Computed values

Crystal; Symmetry; Case; Method; Work function [eV]; observed
HfC; Fm-3m; (110) surface, 16.4 Å slab, relaxed in the 1×1 cell, cut between atomic planes 1.64 Å apart, with Hf and C outermost on both sides; r²SCAN; 3.62; HfC (Fm-3m): work function = 3.47 eV (298 K)